Simulation summary

| Formula | Space group | System | Functional | Remark | ΔEf [eV] |
|---|---|---|---|---|---|
| TiNb2Ga4 | I4/mmm | neutral Ga vacancy, 28-atom cell, from the pure elements | HSE06 hybrid DFT | doubtful: it includes the strain energy of another functional's geometry | 2.86 |